- YSc2Ga3N6 (Cm): r2SCAN conduction-band effective mass 0.48 m_e
- Ge<sub>6</sub>SiO<sub>8</sub> (P6<sub>3</sub>mc): PBEsol (remark: doubtful) conduction-band effective mass 0.60 m_e
- Cd<sub>2</sub>As<sub>3</sub>I (C2/c), +1.5% equibiaxial strain in (001): PBEsol conduction-band effective mass 0.26 m_e
- KCu<sub>2</sub>NbSe<sub>4</sub> (Ama2): PW91 (remark: doubtful) conduction-band effective mass 1.48 m_e
- Ga4PAs3 (I-42m): PBE conduction-band effective mass 0.03 m_e [experiment: GaP0.25As0.75 (alloy, F-43m): electron mass 0.15 m_e (5.7e+18 carriers per cm³, 300 K, n-type, reflectivity and Faraday rotation)]
- Ag<sub>2</sub>HfMoO<sub>6</sub> (R-3): PBEsol conduction-band effective mass 0.47 m_e
- Sc3In2AlN6 (C2/m), +3% biaxial strain in the (001) plane: GLLB-SC conduction-band effective mass 0.30 m_e
- Ge3Si11 (R3m), +1% uniaxial strain along [0001]: GFN1-xTB (tight binding) conduction-band effective mass 0.36 m_e
- InScZnO4 (R3m), +1.6% biaxial strain in the (11-20) plane, other dimensions held: PBE conduction-band effective mass 0.26 m_e
- ordered Sc<sub>0.6</sub>In<sub>0.4</sub>N (R-3m), under uniaxial strain of -2% in the [0001] direction: vdW-DF-C09 conduction-band effective mass 0.38 m_e
- ordered Sr<sub>0.5</sub>Ca<sub>0.5</sub>ZrO<sub>3</sub> (P4/mmm): PBE conduction-band effective mass 0.52 m_e
- ordered Ga<sub>0.5</sub>Al<sub>0.5</sub>As (Cm), under uniaxial strain of +1.6% in the [100] direction: LDA conduction-band effective mass 0.06 m_e
- tantala (Ta<sub>2</sub>O<sub>5</sub>) (Cmmm), under biaxial strain of +1% in the (100) plane, other dimensions fixed: r2SCAN (remark: doubtful) conduction-band effective mass 0.44 m_e
- BeSO4 (I-4): LAK conduction-band effective mass 0.57 m_e
- AgAlPt3O8 (R3m): PW91 conduction-band effective mass 1.11 m_e
- ordered Mg<sub>0.2</sub>Zn<sub>0.8</sub>S (R3m): BLYP conduction-band effective mass 0.17 m_e
- KBiTi<sub>2</sub>O<sub>6</sub> (P4/mmm), under 5 GPa pressure: r2SCAN conduction-band effective mass 0.73 m_e
- ordered MoS<sub>1.5</sub>Se<sub>0.5</sub> (P3m1), uniaxial strain ∥ [1-100]: +3.6%, transverse dimensions constant: PBE+D3(BJ) conduction-band effective mass 0.62 m_e
- CsRbSc2Se4 (C2/m), -0.5% uniaxial strain along [001]: PBE (remark: doubtful) conduction-band effective mass 0.65 m_e
- Sc<sub>2</sub>ZrSiO<sub>7</sub> (Cm): PBE conduction-band effective mass 2.17 m_e
- CuMnO2 (P-1): vdW-DF-cx conduction-band effective mass 0.86 m_e
- ScGa<sub>2</sub>AlO<sub>6</sub> (R3): PBEsol conduction-band effective mass 0.36 m_e
- PbAl<sub>2</sub>ZrO<sub>6</sub> (I-42m): PBE conduction-band effective mass 0.99 m_e
- ordered ZnSe<sub>0.5</sub>Te<sub>0.5</sub> (P-4m2): PBE conduction-band effective mass 0.08 m_e
- GeMoN2F4 (Amm2): mBJ (remark: doubtful) conduction-band effective mass 3.97 m_e
- Pb<sub>2</sub>AlNbO<sub>6</sub> (Pmm2), -1.5% equibiaxial strain in (001): LDA (remark: doubtful) conduction-band effective mass 0.86 m_e
- CsLiZnF<sub>4</sub> (P4/mmm), under 4 GPa pressure: r2SCAN conduction-band effective mass 0.56 m_e
- ordered Hf<sub>0.25</sub>Ti<sub>0.75</sub>O<sub>2</sub> (Cm), +3.6% equibiaxial strain in (001): PBEsol conduction-band effective mass 0.81 m_e
- Ba<sub>2</sub>ZnN<sub>2</sub> (I4/mmm), -1% equibiaxial strain in (100): r2SCAN conduction-band effective mass 0.70 m_e
- BaZnNF (P4/nmm): PBE+D3 conduction-band effective mass 0.31 m_e
- GeSc<sub>4</sub>Te<sub>7</sub> (P-3m1), +1.6% equibiaxial strain in (0001): LAK conduction-band effective mass 0.73 m_e
- Ga5AlAs6 (Cm): revPBE+D3 conduction-band effective mass 0.04 m_e